Ga2Ag2SSe3 in No. 5, biaxial ε_∥ = +0.8%, (001) plane
functional: DFT-HSE06
minimum optical phonon frequency ω_min at the Γ point (imaginary modes negative): 32.20 cm-1

γ-iron disilicide, biaxial ε_∥ = +1.2%, (001) plane
functional: DFT-PBEsol
minimum optical phonon frequency ω_min at the Γ point (imaginary modes negative): 299.9 cm-1

Sc2SeS in No. 194
functional: DFT-HSE06
minimum optical phonon frequency ω_min at the Γ point (imaginary modes negative): 104.5 cm-1

Ti6O in No. 162, biaxial ε_∥ = -2%, (11-20) plane
functional: DFT-PBEsol
minimum optical phonon frequency ω_min at the Γ point (imaginary modes negative): 145.9 cm-1

ZrAs2O6F2 in No. 164, cell parameters taken from ZrP2O6F2
functional: SevenNet-0+D3(BJ) (machine-learned potential)
minimum optical phonon frequency ω_min at the Γ point (imaginary modes negative): -96.82 cm-1

Sn2SSeTe2 in P3m1, +2% biaxial strain in the (0001) plane
functional: r2SCAN+D3(BJ)
minimum optical phonon frequency ω_min at the Γ point (imaginary modes negative): 25.47 cm-1

Pb4P2IBr in No. 10
functional: DFT-PBEsol
minimum optical phonon frequency ω_min at the Γ point (imaginary modes negative): 34.94 cm-1

Sn3GeSe4 in No. 6, -2.25% strain applied along the [010] axis
functional: r2SCAN+rVV10
minimum optical phonon frequency ω_min at the Γ point (imaginary modes negative): 33.69 cm-1

Co2C in Pnnm, +1.2% uniaxial strain along [100]
functional: DFT-r2SCAN
minimum optical phonon frequency ω_min at the Γ point (imaginary modes negative): 133.0 cm-1

Zn3SeTe2 in No. 156
functional: DFT-r2SCAN
minimum optical phonon frequency ω_min at the Γ point (imaginary modes negative): 40.57 cm-1
average κ_L at 300 K: 10.34 W/(m·K)
phonon thermal conductivity perpendicular to the c-axis at 300 K: 10.43 W/(m·K)
lattice thermal conductivity κ_L along c at 300 K: 10.14 W/(m·K)
isotropic average of the lattice thermal conductivity tensor at 300 K in the absence of isotopic disorder: 10.74 W/(m·K)

baddeleyite-type titanium dioxide in No. 14, +4.5% shear, axes [100] and [010]
functional: r2SCAN+D3(BJ)
minimum optical phonon frequency ω_min at the Γ point (imaginary modes negative): 124.9 cm-1
mean electronic dielectric constant ε_∞: 6.914
orientationally averaged refractive index in the long-wavelength limit: 2.629
measured: unstrained TiO2 (phase not stated): refractive index = 2.584 (single crystal); unstrained TiO2 (rutile, P42/mnm): electronic permittivity = 7

Sn2Si2CGe3 in Amm2
functional: DFT-PBEsol
minimum optical phonon frequency ω_min at the Γ point (imaginary modes negative): 41.34 cm-1

BaSrCuO2Se in I4/mmm, +1.5% biaxial strain in the (001) plane
functional: HSEsol
minimum optical phonon frequency ω_min at the Γ point (imaginary modes negative): 57.64 cm-1

CrV5 in No. 123
functional: DFT-HSE06
minimum optical phonon frequency ω_min at the Γ point (imaginary modes negative): -114.4 cm-1

CaSi2O5 in No. 15, cell parameters taken from CaGe2O5
functional: DFT-PBEsol
minimum optical phonon frequency ω_min at the Γ point (imaginary modes negative): 108.0 cm-1
mean electronic dielectric constant ε_∞: 3.355
orientationally averaged refractive index in the long-wavelength limit: 1.832

Pd3NiNb4Ta4 in No. 107, at p = 1.5 GPa
functional: DFT-PBEsol
minimum optical phonon frequency ω_min at the Γ point (imaginary modes negative): 56.84 cm-1